Computed values

* Ni ad-cluster of 6 atoms on Ti(0001), minimum-energy configuration found, non-reacted with the surface: RPBE (remark: the same calculation in r2SCAN+rVV10 missed its lab check; a larger cell may hold a lower, longer shape; the slab's magnetism may be an artefact; a cluster changed between flat and heaped in this method) average adatom–adatom binding energy per atom of the cluster, isolated-adatom reference (positive = attractive) 0.18 eV, dissociation energy for loss of one atom as an isolated adatom 0.21 eV, excess energy per atom relative to the bulk metal -0.43 eV, per-atom atomisation energy of the adsorbed cluster into gas-phase atoms, leaving the clean slab 4.56 eV, E_frag (4 + 2 atoms, fragments adsorbed) 0.33 eV, E_frag (3 + 3 atoms, fragments adsorbed) 0.35 eV
* Hf0.5Zr0.5O2 in space group Pca2₁ (No. 29), (011) film, +1% biaxial strain, Hf16Zr16O64 SQS cell, single domain, axis 1 = long axis, axis 3 ∥ P (fluorite reference): r²SCAN+rVV10 (remark: not checked against measurements) elastic constant C11 352 GPa, elastic constant C22 387 GPa, elastic constant C33 381 GPa, elastic constant C23 122 GPa, elastic constant C13 97 GPa, elastic constant C12 132 GPa
* Al(111) (clean surface), Cl atom (bonded to Al of the surface) of reacted SiH2Cl2 (split into ClH2Si (on Al) and Cl (on Al)), 0.91 nm⁻² coverage: r²SCAN ΔSCF on r²SCAN+rVV10 geometries (remark: not checked against measurements; other products may be lower) ΔBE(Cl 2p3/2) vs. Cl bonded to Si in SiH2Cl2(g) (adsorbate-free surface work function Φ added) -4.13 eV, Cl 2p3/2 CLS in the initial-state approximation, relative to Cl bonded to Si in gas-phase SiH2Cl2, after addition of the adsorbate-free slab's work function -1.30 eV, screening term in ΔEB(Cl 2p3/2) relative to Si-bound Cl in SiH2Cl2(g), with the adsorbate-free work function φ added to the Fermi-referenced EB -2.83 eV
* amorphous In-Ga-Zn oxide (In:Ga:Zn = 10:1:1), O atom (of a hydroxyl; neighbours In at 2.29 Å (which has 6 O), In at 2.34 Å (6 O), In at 2.43 Å (6 O); H at 0.974 Å; 0.97 Å from the defect) at interstitial H (charge +1; as a hydroxyl; nearest metals In at 2.6 Å, In at 2.7 Å, In at 2.7 Å, Ga at 2.9 Å and In at 3.0 Å): HSE06 on r²SCAN geometries (remark: such values missed their lab check; a learned potential made the glass) nuclear quadrupole coupling constant C_Q of ¹⁷O -6.14 MHz, EFG asymmetry parameter η 0.79
* clean (001) surface of monoclinic HfO2, ordered monolayer of the thiol C10H5F17S (R-SH → RS* + H*, R = 1H,1H,2H,2H-perfluorodecyl, H* on a surface anion), grafting density 1.9 molecules/nm², 1 per simulation cell: rev-vdW-DF2 (remark: this kind of calculation missed its lab check) d_SAM (top uncoated-surface atom to top adsorbate atom, excl. H) 8.2 angstrom
* gas-phase DEA channel Mo(C6H6)(CO) + e⁻ → Mo(C6H6)⁻ + CO: B2GP-PLYP-D3(BJ)//ωB97X-D3(BJ) (remark: not checked against measurements) minimum energy thermochemically required for the reaction at 0 K 1.58 eV
* Si(100)-(2×1) with the dangling bond of every dimer atom saturated by one Cl, C atom (in CH2O2; bonded to H and 2 O, and to Si of the surface) of reacted HCOOH (inserted into a surface Si-Si bond), 0.85 nm⁻² coverage: r²SCAN ΔSCF on r²SCAN+rVV10 geometries (remark: other products may be lower) BE(C 1s) relative to E_vac of the surface prior to adsorption (single-line experimental calibration) 292.48 eV
* atomic N adsorbed on bare α-Al2O3(0001), coverage 0.73 per nm²: HSE06-D3//r²SCAN+rVV10 (remark: not checked against measurements) adsorbate binding energy Eb (more negative = stronger binding) -0.95 eV, adsorption energy per half N2 molecule consumed, free N2 as reference 3.95 eV
* transition state for N diffusion into W(110), the most weakly bound atom of an adsorbed layer of 5.3 N atoms/nm² (3 per cell), with the others left on the surface, between its most stable site up to 2.15 Å deep and that 2.15 to 4.3 Å deep: rev-vdW-DF2 lower frequency of the two N modes orthogonal to the reaction coordinate in a rigid host 619 cm-1, N vibrational frequency (higher of two transverse modes, frozen lattice) 702 cm-1
* splitting of chemisorbed W(OH) into adsorbed WO and a hydrogen adatom on Si-terminated WSi2(112) with the tetragonal structure: rev-vdW-DF2 (remark: this method missed its lab check; the barrier may be too low, as DFT didn't follow the whole path) forward barrier Ea,fwd, referenced to the adsorbed reactant 1.22 eV
* S substituting for Si at the coincidence interface of tetragonal MoSi2(110) with N-terminated TiN(111), 1 solute per 0.71 nm², 4:9 surface unit cell match, twist angle 0.1°, TiN strain 0.9% and 0.6%: r²SCAN (remark: this method missed its lab check; an idealized interface, with no sites tried inside the TiN; the fracture surfaces are metastable) Rice-Wang change in work of separation per solute atom, solute on the MoSi2 fracture surface (negative if embrittling) -2.28 eV, change in ideal work of separation per unit area on solute segregation, solute remaining on the MoSi2 surface -0.52 J/m2
* otherwise H-terminated Ge(001)-(2×1), reaction Cl* + H* → HCl(g) (recombinative desorption; both atoms leave one Ge atom) with both atoms from the first of two neighbouring top atoms that aren't dimerised (GeH-Cl and SnH-H), surface supercell of 2.56 nm²: ωB97M-V//r²SCAN+rVV10 (remark: not checked against measurements) reaction energy including product desorption 1.40 eV, surface reaction energy excluding product desorption 1.25 eV, desorption energy E_des (gaseous product) 0.15 eV
* gas-phase reaction SiH3(Me-amd) → SiH3 + Me-amd, Me-amd: N,N'-dimethylacetamidinato: ωB97M(2)//PBE0-D3(BJ) (remark: not checked against measurements) enthalpy of bond dissociation at 298 K 390.6 kJ mol⁻¹
* the aqueous equilibrium [SiF3(OH)(H2O)] + HF ⇌ [SiF4(H2O)2]: PBE0-D3(BJ)/SMD//B3LYP-D4 with no outer waters (remark: not checked against measurements, and ωB97M-V/SMD's mean absolute error on binding constants is 8.1 log units) log K at 25 °C 4.0
* InGaZnO4 (amorphous), reaction In-O + H2O → In-OH + H-O of one molecule with one In-O bond, at one 2.09 Å bond picked as typical, with the attacked In bonded to 5 O, and the leaving O to 1 Ga, 1 Zn and 1 In at angles of 102° and 137° to the bond: r²SCAN+rVV10 (remark: a learned potential made the glass; other bonds change too; rough, as the saddle's unstable mode wasn't resolved; the attacked bond doesn't fully break) zero-point vibrational energy (ZPVE) correction to the saddle-point energy relative to the free molecule and the gas-free glass 0.10 eV
* V grown pseudomorphically on TiN(111), with O filling all sites of the next N layer: PBEsol (remark: the same calculation in r2SCAN+rVV10 missed its lab check on wetting; the program warned about an electronic state; an idealized termination) −E_ads per atom for the first monolayer, relative to free atoms (positive = bound) 4.25 eV
* hydroxylated (-111) surface of monoclinic ZrO2 with 4.5 bridging OH groups per nm², C atom (in CH3O3S; bonded to 3 H and S) of reacted MeSO3H (split into CH3O3S (on Zr) and H (on O)), 0.75 nm⁻² coverage: PBEsol ΔSCF on r²SCAN+rVV10 geometries (remark: not checked against measurements; other products may be lower) C 1s core-level shift relative to C bonded to 3 H and S in gas-phase MeSO3H -1.05 eV
* iridium (Ir), Zn substitutional: r²SCAN (remark: the same calculation in PBEsol missed its lab check) elastic dipole P, with Pij = P δij (positive for expansion of the host) -1.4 eV
* Ir/β-Si3N4(0001) (single adatom, clean surface): r²SCAN+rVV10 (remark: this method missed its lab check on metal adatoms; the surface is metastable, as it has a lower form) adatom binding energy relative to the free atom (negative = bound) -6.008 eV
* the reaction HMe-amd* → Me-amd* + H* on Ni-terminated δ-Ni2Si(100) (axes b < a < c), HMe-amd: N,N'-dimethylacetamidine, Me-amd: N,N'-dimethylacetamidinate: r²SCAN+rVV10//rev-vdW-DF2 (remark: not checked against measurements) ΔE of reaction with adsorbates at infinite separation 0.05 eV
* splitting of chemisorbed SiHF3 into adsorbed SiF3 and a hydrogen adatom on Si-terminated MoSi2(112) with the tetragonal structure: rev-vdW-DF2 (remark: not checked against measurements) ΔE of reaction with adsorbates at infinite separation -1.00 eV
* α-PbO2-type TiO2 with 2 Y for Ti and 1 W for Ti in 8 formula units, lowest arrangement found, stress-free, space group P1: r²SCAN+rVV10 (remark: not checked against measurements; the α-PbO2-type cell is partly reconstructed; the α-PbO2-type cell's phonons weren't tested) shortest unit-cell edge 4.702 angstrom, middle value of the three lattice constants 5.079 angstrom, largest lattice constant 5.560 angstrom, V/Z 33.13 Å³, greatest distance of any atom from its ideal site 0.62 angstrom
* SiHCH3* on Ru(0001): r²SCAN+rVV10//rev-vdW-DF2 (remark: the same calculation in rev-vdW-DF2 missed its lab check; a bond is so stretched that an adsorbate may be little more than its pieces) formation energy referenced to gas-phase CH4, SiH4 and H2 -2.30 eV
* vacancy-compensated Sr-doped Pca2₁ HfO2, Sr on 3.12% of cation sites and vacancies on 1.56% of O sites, film constrained in plane to the (001) net of the polar phase, biaxially strained by -3%, own lowest-energy orientation, alloy modeled by one Hf31SrO63 SQS: LDA (remark: not checked against measurements) total energy relative to the ferroelectric orthorhombic (Pca2_1) film -63.1 meV per formula unit